Computed values

| Formula | Space group | Functional | Remark | Formation enthalpy [eV atom⁻¹] |
|---|---|---|---|---|
| ScSi₂ (scandium disilicide) | Cmcm | DFT (PBEsol) | - | -0.62 |
| AlZnPSe | R3m | RPA@r2SCAN | - | -0.85 |
| Sn₂NbS₃Te₂Se | Cm | MACE-MPA-0 (machine-learned potential) | doubtful: it includes the strain energy of another functional's geometry | -0.28 |
| InCsSe | P4/nmm | DFT-LDA | - | -0.61 |